Calculated properties

crystal & case & theory & remark & result \\
\hline
amorphous SiO$_2$ after drying, with 1.4 free OH/nm² and exposed, strained Si centers & N atom (bonded to 2 C and Hf) of intact adsorbed HfCp(NMe2)3, coverage 0.69 × 10¹⁴ cm⁻² & r2SCAN+rVV10 & one small patch, and a learned potential made the glass; the surface is metastable, as it has a lower form; partly dissociated, with a bond stretched by over 18% & shortest bond length N-C 1.45 Å; longest bond length N-C 1.47 Å; bond length N-Hf 2.02 Å; height above the adsorbate-free surface's top heavy atom 2.4 Å \\
bare Mo(110) slab & N atom (bonded to 2 C and Ta; one of 2 alike) of intact adsorbed Ta(NMe2)5, coverage 0.89 × 10¹⁴ cm⁻² & r2SCAN+rVV10 & partly dissociated, with a bond stretched by over 18%; at best metastable, as a reacted form is lower & shortest bond length N-C 1.44 Å; longest bond length N-C 1.45 Å; bond length N-Ta 2.05 Å; height above the adsorbate-free surface's top heavy atom 4.5 Å \\
HfO$_2$(-111) (monoclinic, hydroxylated, 2.3 terminal OH nm⁻² + 2.3 bridging OH nm⁻²) & N atom (bonded to 2 C and Ta; one of 5 alike) of intact adsorbed Ta(NMe2)5, coverage 0.76 × 10¹⁴ cm⁻² & r2SCAN+rVV10 & at best metastable, as a reacted form is lower & shortest bond length N-C 1.44 Å; longest bond length N-C 1.45 Å; bond length N-Ta 2.06 Å; height above the adsorbate-free surface's top heavy atom 2.4 Å \\
Ru(0001)-(2×2) with 0.25 ML of O in hcp sites & N atom (in C4H12N2Si; bonded to 2 C and Si, and to Ru of the surface) of reacted SiH2(NMe2)2 (split into C4H12N2Si (on O and Ru) and 2 × H (on Ru)), coverage 0.99 × 10¹⁴ cm⁻² & r2SCAN+rVV10 & other products may be lower & shortest bond length N-C 1.47 Å; longest bond length N-C 1.48 Å; bond length N-Si 1.83 Å; bond length N-Ru (to the surface) 2.24 Å; height above the adsorbate-free surface's top heavy atom 1.1 Å \\